First-principles data

formula, space group, case, method, result, experiment
Hf2Au, I4/mmm, "biaxial ε_∥ = +3%, (001) plane", PBE, lattice constant a 3.344 Å; lattice constant c 11.24 Å; density 14.64 g/cm³; mean distance to the nearest neighbour 2.984 Å; shortest distance from Au to its first shell of neighbours 2.984 Å; longest distance from Au to its first shell of neighbours 3.344 Å, "unstrained Hf2Au (C11b, I4/mmm): a = 3.231, c = 11.606 Å"
Li2Ga, Cmcm, "biaxial ε_∥ = +1.5%, (010) plane", LDA, "density of states within about 0.2 eV of the Fermi level 0.232 states/eV per atom; energy relative to the unstrained cell 1.400 meV/atom; mean in-plane stress, positive in tension 1.066 GPa", -